DFT results

## TiMoCu (space group P4/nmm)
SCAN results
remark: doubtful: it includes the strain energy of another functional's geometry
ΔHf: -0.19 eV/atom

## LaNi₂Si (space group Pmmn)
SOGGA results
remark: without LO-TO splitting
highest optical phonon frequency at Γ: 395 cm^-1

## BaAu2P4 (space group Fddd), -1% biaxial strain in the (010) plane
HSE results
calculated smallest direct gap: 1.184 eV
strain energy Es: 0.760 meV/atom
mean in-plane stress σ∥ (positive = tensile): -0.521 GPa

## Ni3PdAg (space group C2/c)
r²SCAN results
density: 10.02 g cm⁻³
⟨dNN⟩: 2.542 Å
lattice parameter a: 4.513 Å
lattice constant b: 13.38 Å
lattice constant c: 4.526 Å
β (conventional cell): 108.8 deg

## beta-plumbic oxide (space group P4₂/mnm)
r²SCAN results
lattice parameter a: 4.985 Å
lattice constant c: 3.405 Å
density: 9.387 g cm⁻³
⟨dNN⟩: 2.166 Å
shortest O–X distance (X in the first shell): 2.166 Å
longest O–X distance (X = first-shell neighbor): 2.178 Å
expt.: a = 4.946, c = 3.379 Å (rutile), density = 9.64 g/cm³ (plattnerite)

## PtAg (space group R3̄m), same cell size and shape as PtPd
r²SCAN results
lowest q = 0 optical phonon frequency ν_opt (minus sign if imaginary): 93.86 cm^-1

## AcCuSeO₆ (space group P312)
GGA-PBEsol results
bulk modulus B0: 137 GPa

## monoclinic indium orthovanadate (space group C2/m)
HSE03 results
calculated smallest direct gap: 4.408 eV

## Sr₂AgAuO₄ (space group C2/m), +1% (100) biaxial strain, out-of-plane dimension fixed
DD-RSH-CAM results
calculated band gap: 2.33 eV

## Mg4Cl3FAt4 (space group I-42m)
HSE06+D3 results
calculated band gap: 2.23 eV

## SrPtGe₃ (space group I4mm)
SevenNet-0 (machine-learned potential) results
remark: without LO-TO splitting
highest optical phonon frequency at Γ: 192 cm^-1

## Ca2Ir2GaSi (space group P4mm)
PET-MAD-S 1.6 (machine-learned potential) results
lowest q = 0 optical phonon frequency ν_opt (minus sign if imaginary): 124.2 cm^-1